Simulation summary

Within GFN1-xTB (tight binding), a neutral titanium vacancy (v_{Ti}) in alpha-titanium (+2.4% biaxial (0001) strain, 36-atom supercell, elemental reference states) is found to have a formation energy of 0.53 eV. In the lab, Ti (P63/mmc) shows a vacancy formation energy of 1.27 eV. LiCNS in P6_3mc was studied in PBEsol, where its lattice constant a equals 4.164 Å and its lattice constant c equals 10.80 Å. a (010)-oriented InGaAl2Sb4 surface in Cm (6.6 Å thick film) was studied in HSE06, where its electron affinity equals 4.54 eV. The (001) surface of MoSi2-type Hf2Cu in I4/mmm (16.5 Å film) was studied in r2SCAN (remark: doubtful: it includes the strain energy of another functional's geometry), where its surface energy equals 2.77 J/m². Within revTPSS, As substituting for Se (6-fold site) in a sheet of Sb4Se3Te3 (1 in 6) (remark: doubtful) is found to have a net spin moment of the cell of 0.006 μB and a largest spin moment on one atom of 0.001 μB. HfZrTiN3 in Imm2 was studied in r2SCAN, where its density of states within about 0.2 eV of the Fermi level equals 0.387 states/eV per atom. a (100)-oriented Ga3AsSb2 surface in Imm2 (4.2 Å thick film) was studied in PBEsol, where its mean distance to the nearest neighbour equals 2.490 Å, its distance between the film's outermost nuclei equals 2.826 Å and its shortest distance between two atoms equals 2.418 Å. Within LDA, Fe3Co in Cmmm is found to have a density of states within about 0.2 eV of the Fermi level of 1.016 states/eV per atom, a mean Fermi velocity of 2.893 10⁵ m/s, a spin polarisation near the Fermi level of -13.37 % and a largest spin moment on one atom of 2.419 μB. A sheet of HfPt2S6 in P-31m (2 layers) was studied in PBE+D3(BJ), where its ionization energy equals 6.00 eV. a (0001)-oriented hcp lead surface (17.9 Å thick film) was studied in PBEsol, where its work function equals 3.84 eV. When Pb (Fm-3m) is measured, the work function is 4 eV (photoelectric). The (11-20) surface of InBP2 in R3m (7.2 Å film) was studied in r²SCAN+rVV10, where its electron affinity equals 4.44 eV. Within PBEsol, a neutral missing silver atom (v_{Ag}) (site 2 of 3) in Li3Ag3Cl5Br in P3m1 (36-site supercell) is found to have a calculated widest gap near the Fermi level of 1.585 eV and a calculated gap between filled and empty levels of 0.000 eV. Within MEAM (force field), NiPd in R-3m is found to have a volume of 13.2 Å³ per atom. Within HSEsol, the (010) surface of In3PSb2 in Imm2 (13.4 Å film) is found to have an electron affinity of 4.03 eV. Within r²SCAN+D3(BJ), a sheet of SbPO4 in P21/m (2 layers) is found to have an electron affinity of 2.06 eV. Within SevenNet-0+D3(BJ) (machine-learned potential), a neutral missing nitrogen atom (v_{N}) in α-lithium nitride (32-atom simulation cell, N-rich chemical potentials) is found to have a formation energy of 2.65 eV.